Sr3Al2O6 (I4/mmm, tetragonal) by SevenNet-0 (machine-learned potential) → frequency of the lowest Γ-point optical mode (negative values denote imaginary frequencies) 93.22 1/cm
TiNi2Ga (P4/mmm, tetragonal) by DFT (PBEsol) → frequency of the lowest Γ-point optical mode (negative values denote imaginary frequencies) 146.9 1/cm
LaAuGa2Al4 (P4/mmm, tetragonal) by MACE-MPA-0 (machine-learned potential) → frequency of the lowest Γ-point optical mode (negative values denote imaginary frequencies) 63.96 1/cm
ordered W0.5Mo0.5S1.5Se0.5, 2D form, εyy = +2%, other strain components zero, y in-plane and ⊥ shortest lattice vector by GFN1-xTB (tight binding) → frequency of the lowest Γ-point optical mode (negative values denote imaginary frequencies) 102.7 1/cm
SrCaAsN (Cmcm, orthorhombic) by SevenNet-l3i5 (machine-learned potential) → frequency of the lowest Γ-point optical mode (negative values denote imaginary frequencies) -66.55 1/cm
Pb3SSe2 (P-3m1), -1.5% biaxial strain in the (0001) plane by r2SCAN meta-GGA → frequency of the lowest Γ-point optical mode (negative values denote imaginary frequencies) 27.97 1/cm
CuFe2Se4 (C2/m, monoclinic) by PET-OMat-S (machine-learned potential) → frequency of the lowest Γ-point optical mode (negative values denote imaginary frequencies) 60.13 1/cm
Ti4PbSiC2 (P-6m2, hexagonal) by PET-OMAD-S (machine-learned potential) → frequency of the lowest Γ-point optical mode (negative values denote imaginary frequencies) 56.04 1/cm
CrFe3 (R-3m, rhombohedral) by MEAM (force field) → frequency of the lowest Γ-point optical mode (negative values denote imaginary frequencies) 119.3 1/cm
BaAl4 (I4/mmm) by DFT (PBEsol) → frequency of the lowest Γ-point optical mode (negative values denote imaginary frequencies) 79.20 1/cm
BaCuF6 (R-3m) by SevenNet-0 (machine-learned potential) → frequency of the lowest Γ-point optical mode (negative values denote imaginary frequencies) -36.64 1/cm
YHg2Ga2 (I4/mmm, tetragonal) by PET-OMat-S (machine-learned potential) → frequency of the lowest Γ-point optical mode (negative values denote imaginary frequencies) -31.24 1/cm
TaNbIr (Fmmm, orthorhombic) by SevenNet-l3i5 (machine-learned potential) → frequency of the lowest Γ-point optical mode (negative values denote imaginary frequencies) 57.47 1/cm
Ba2AgHg4Sb3 (P-4m2, tetragonal) by PET-OMat-S (machine-learned potential) (remark: doubtful: it relaxed to a cell whose proportions differ from the given one's by over 8%) → frequency of the lowest Γ-point optical mode (negative values denote imaginary frequencies) -39.61 1/cm
Ba2CoOsO6 (Fm-3m) by MACE-MPA-0 (machine-learned potential) (remark: not the ground state) → frequency of the lowest Γ-point optical mode (negative values denote imaginary frequencies) 96.57 1/cm
UAl2 (Fd-3m, cubic) by DFT (PBEsol) → frequency of the lowest Γ-point optical mode (negative values denote imaginary frequencies) 25.01 1/cm